Q: What does TASK give for C substituting for Ga near the SiO₂/GaN interfaces on both polar faces (distance from interface 1 3.7 Å, within GaN, (0001) Ga-face in contact with SiO₂) (remark: one site in one model; shallow levels aren't counted)?
A: The stable charge with the Fermi level at the VBM of GaN is 1 e and the stable charge with the Fermi level at the CBM of GaN is -1 e.